Te₆AsP₇ in Pm, monoclinic by r2SCAN+D3(BJ) (remark: doubtful: it includes the strain energy of another functional's geometry) -> energy of mixing from Te3As4 and Te3P4 in the R-3m structure -11.92 meV/atom